zirconium trialuminide (I4/mmm), random vacancies on the Al sublattice, D0_23 structure, 2.9 defects per 100 lattice sites, i.e. 4% of the Al sublattice, static lattice, orientationally averaged by PBEsol + Kubo-Greenwood (remark: not checked against measurements) → residual resistivity ρ_0 55.2 μΩ cm, ρ_res/c (c = defect concentration) 19 μΩ cm per % of sites
neutral O atom interacting with a neutral Hf atom in vacuum, lowest-lying state found, measured from the free-atom dissociation limit by scalar-relativistic Hartree-Fock (remark: not checked against measurements; lacks spin-orbit coupling, which matters here) → V(r = 0.8 Å) 144.9 eV, V(r = 0.9 Å) 82.19 eV, V(r = 1 Å) 46.70 eV, V(r = 1.1 Å) 25.68 eV, V(r = 1.2 Å) 12.69 eV, V(r = 1.3 Å) 4.667 eV
pristine (001) facet of C54-type TiSi2, surface Ti atom (bonded to 8 Si, and to Cl of the adsorbate; level with the adsorbate-free surface's top heavy atom; one of 3 alike) beside intact adsorbed Si2Cl6, adsorption density 0.64 nm⁻² by r²SCAN+rVV10 (remark: the thin slab distorts; the surface is metastable, as it has a lower form; partly dissociated, with a bond stretched by over 18%; at best metastable, as a reacted form is lower; a bond of the surface opens) → shortest Ti–Si bond length 2.60 Å, d_max(Ti–Si) 2.84 Å, length of the Ti-Cl bond to the adsorbed species 2.64 Å
clean surface of amorphous HfO2, reaction Hf(Me2amd)2* + H(Me2amd)(g) → Hf(Me2amd)3* + H* (on O) (Me2amd = N,N'-dimethylacetamidinate) at a top Hf atom (originally bonded to 5 O), surface unit cell of 1.19 nm² by r²SCAN+rVV10 (remark: not checked against measurements; a state may be metastable; crowded by its periodic images; one patch of a glass that a learned potential made; the last uptake includes an O atom's return to its site) → energy change on ligand uptake -1.03 eV
Si0.5Ge0.5(100)-(2×1) slab with every dimer atom bonded to a single H, etch step (*Ge)2(*SiH)Ge(OH) + H2O(g) → (*Ge)2Ge(OH)2 + *SiH2 (H2O breaking the Ge-Si dimer bond), surface unit cell of 1.22 nm² by RPBE//r²SCAN+rVV10 (remark: r2SCAN+rVV10 missed its lab check on barriers; one random arrangement of the alloy) → activation barrier relative to the adsorbed state 1.43 eV, saddle-point energy relative to the separated reactants 1.37 eV, reverse barrier 1.14 eV
3C-silicon carbide, substitutional Zr on the Si site, charge q = 0, n_def = 1×10²⁰ cm⁻³ by r²SCAN + T-matrix and Boltzmann transport (remark: this method missed its lab check; may not be converged in the phonon mesh) → 300 K lattice thermal conductivity with phonon MFPs boundary-limited to 20 nm 30.2 W/mK, 300 K lattice thermal conductivity with phonon MFPs boundary-limited to 100 nm 64.9 W/mK, 300 K lattice thermal conductivity with phonon MFPs boundary-limited to 1000 nm 102 W/mK
hydrogen-terminated silicon (100)-(2×1) with one hydrogen atom at each end of every dimer, band of the rock of CH3 bonded to Si (mixed with the antisymmetric Si-C stretch of CH3 bonded to Si; the 3rd highest in wavenumber of 3 such; 3 modes per cell) at the reacting site after the step Si-H* + SiMe3Cl → Si-SiMe3* + HCl, 1.2 nm² supercell by DFT-PBEsol (remark: the product may have lower forms) → harmonic freq. (intensity-weighted avg.) 668 cm⁻¹
Ta(N(CH3)2)3(NH) adsorbed on N-terminated ε-TaN(10-11) by rev-vdW-DF2 → net QTAIM charge on the adsorbate -0.49 e, work function change upon adsorption at one adsorbate per 1.96 nm² -0.62 eV, maximum harmonic vibrational wavenumber of the adsorbate 3346 cm⁻¹
amorphous Al2O3 film surface with an areal OH density of 7.2/nm², MoCl5 adsorbed on a full inhibitor layer of iodoethane (bound by EtI + H* → C2H5* + HI; 4.5 per nm²), less one molecule per cell,, 1.11 nm² surface unit cell by HSE06-D3(BJ)//r²SCAN+rVV10 (remark: not checked against measurements; a better pose may have been missed; one patch of a glass that a learned potential made; the slab has a lower form) → energy of molecular adsorption, with negative values meaning bound -0.84 eV
the gas-phase abstraction Cu(acac)2 + CH3 → Cu(CH3C(O)CHC(CH2)O)(acac) + CH4, acac: acetylacetonate by r²SCAN-D4//ωB97X-D3(BJ) (remark: the same calculation in ωB97M-V missed its lab check on transition metals' reaction enthalpies) → molar reaction enthalpy Δ_rH at T = 298 K -47.6 kJ mol⁻¹
amorphous In-Ga-Zn oxide (In:Ga:Zn = 2:1:3), O atom (bonded to 3 In and 1 Zn; 3.61 Å from the defect) at interstitial H (charge +1; as a hydroxyl; nearest metals Zn at 2.5 Å, In at 2.7 Å, In at 2.7 Å, In at 2.7 Å and Zn at 2.9 Å) by DFT-r2SCAN (remark: such values missed their lab check; a learned potential made the glass; includes a lasting rearrangement of the glass) → NQCC C_Q for ¹⁷O -3.22 MHz, electric-field-gradient (EFG) asymmetry η 0.40
gas-phase DEA pathway of Ga(SiCl3)Cl2 with GaCl2⁻ as the ionic fragment and SiCl3 as the neutral fragment by r²SCAN-D4//ωB97X-D3(BJ) (remark: not checked against measurements) → thermochemical reaction threshold ΔE(0 K) -0.30 eV